{"formula": "an extra Sr atom in organosilicate glass (SiCOH) with one methyl group to three Si", "case": "charge +1, Fermi level at mid-gap, mean over cells' lowest sites", "xc": "HSE06 on r2SCAN geometries", "remark": "not checked against measurements; the glass is a bond-switching model", "solution energy relative to an isolated Sr atom [eV]": -2.15}
{"formula": "amorphous In-Ga-Zn-O (In:Ga:Zn = 1:3:6)", "case": "Ga atom (bonded to 4 O at 1.83 to 1.94 Å), defect-free, quenched sample 8", "xc": "LAK on r2SCAN geometries", "remark": "such values missed their lab check; a learned potential made the glass", "⁷¹Ga quadrupole coupling constant (C_Q) [MHz]": -10.8}
{"formula": "HfSi(210) surface reaction SiHBr2* → SiBr2* + H* (Si-terminated slab, cell edges b < c < a)", "xc": "rev-vdW-DF2", "length of the breaking Si-H bond in the transition state [Å]": 2.05, "magnitude of the imaginary vibrational wavenumber at the saddle point, slab kept rigid [cm⁻¹]": 784, "net Bader charge on the adsorbate in the activated complex [e]": -0.88, "zero-point vibrational energy correction to the forward reaction barrier [eV]": -0.09}
{"formula": "iridium monosilicide", "sg": "Pnma, No. 62", "case": "cleavage fracture on (010) planes, MnP-type structure, axes b < a < c, cut between atomic planes 1.63 Å apart, with Ir and Si outermost on both sides", "xc": "r2SCAN", "remark": "r2SCAN probably overstates the clean faces' magnetism", "unrelaxed E_sep (opening δ = 1.05 Å) [J m⁻²]": 2.458, "unrelaxed E_sep (opening δ = 1.4 Å) [J m⁻²]": 3.266, "unrelaxed E_sep (opening δ = 1.9 Å) [J m⁻²]": 4.003, "unrelaxed E_sep (opening δ = 2.6 Å) [J m⁻²]": 4.491, "unrelaxed E_sep (opening δ = 3.6 Å) [J m⁻²]": 4.633, "decohesion energy for complete rigid separation [J m⁻²]": 4.674}
{"formula": "BaSnO3", "sg": "Pm-3m", "case": "cubic perovskite structure, in tension along [111], other stresses relaxed", "xc": "HSE06 on r2SCAN geometries", "remark": "the same calculation in r2SCAN missed its lab check; in r2SCAN an instability sets in before the peak", "ideal strength in tension, estimated at the strain where the r2SCAN stress peaks [GPa]": 43.0}
{"formula": "Zn on Hf's site near the interface of amorphous HfO2 on amorphous InGaZnO4", "case": "2.6 Å into the amorphous HfO2 from interface 2, at a site bonded to 6 O", "xc": "HSE06", "remark": "one site in one model", "total spin magnetic moment (q = -1) [μB]": 1, "Zn–O bond length, the shortest bond of the Zn atom, in charge state -1 [Å]": 1.935, "Q(Zn) from IAO analysis, charge state -1 [e]": 1.52, "largest local magnetic moment by Hirshfeld analysis, on O, charge state -1 [μB]": 0.68}
{"formula": "clean β-Ga2O3(010) surface", "case": "O atom (bonded to C; O-C 1.14 Å; one of 3 alike) of intact adsorbed Mo(CO)6, coverage 0.73 per nm²", "xc": "PBEsol ΔSCF on r2SCAN+rVV10 geometries", "remark": "not checked against measurements; the surface is metastable, as it has a lower form", "ΔE_B(O 1s) vs. O bonded to C in gas-phase molybdenum hexacarbonyl [eV]": -0.26}
{"formula": "amorphous In-Ga-Zn-O (In:Ga:Zn = 4:1:1)", "case": "O atom (neighbours Ga at 1.83 Å (which has 4 O), Zn at 1.95 Å (4 O), In at 2.08 Å (6 O); 1.52 Å from the defect) at an O vacancy (charge +2; the missing O was bonded to 2 In and 1 Ga; nearest metals Ga at 2.2 Å, In at 2.3 Å, In at 2.4 Å, Zn at 3.0 Å and In at 3.0 Å)", "xc": "HSE06 on r2SCAN geometries", "remark": "such values missed their lab check; a learned potential made the glass; includes a lasting rearrangement of the glass", "C_Q (e²qQ/h) of ¹⁷O [MHz]": 4.91, "electric-field-gradient (EFG) asymmetry η": 0.35}
{"formula": "hydroxylated bixbyite Y2O3(111) surface bearing 3.1 bridging OH/nm², after 1.0 OH/nm² were substituted by Br", "case": "1.94 nm² cell", "xc": "r2SCAN+rVV10", "remark": "from a provisional projection", "pre-modification mean ICOHP of the back bonds to O that survive, at surface Y that becomes bonded to 1 added Br [eV]": -3.66, "mean ICOHP of remaining yttrium–oxygen back bonds after the modification at surface Y attached to 1 added Br [eV]": -3.74}
{"formula": "ruthenium metal", "sg": "P63/mmc, No. 194", "case": "ordered substitutional alloy with W occupying 1/16 of the Ru sites, neutral Ru15W cell of symmetry P-6m2", "xc": "RPBE", "average lattice parameter a referred to the host unit cell [Å]": 2.742, "mean c lattice constant per host cell [Å]": 4.331}
{"formula": "bare rutile GeO2(110)", "case": "ordered monolayer of the thiol C8H18S (R-SH → RS* + H*, R = octyl, H* on a surface anion), 4.2 molecules per nm², 3 per cell", "xc": "rev-vdW-DF2", "remark": "sensitive to the slab's thickness; not every molecule is bonded to the surface; protons moved, so the layer isn't quite the equation's product", "number of gauche defects in the tails [per cell]": 0, "average number of bonds between adsorbate and surface, N_b [per molecule]": 0.67, "average distance from the adsorbate's S to the surface Ge atoms it is bonded to [Å]": 2.30}
{"formula": "polar orthorhombic (Pca21) HfO2 with Ho on 18.8% of the cation sites and compensating vacancies on 4.69% of the O sites", "case": "stress-free, one quasi-random Hf26Ho6O61 cell, single domain, axis 1 the long one and 3 along the polarization as counted from fluorite", "xc": "r2SCAN", "remark": "not checked against measurements; the polar phase is strongly distorted", "d33 [pm/V]": -0.5, "d31 [pm/V]": 0.9, "d32 [pm/V]": -0.7, "d15 [pm/V]": 4.1, "d24 [pm/V]": 9.1, "d33,f (clamped film, along c) [pm/V]": -0.35}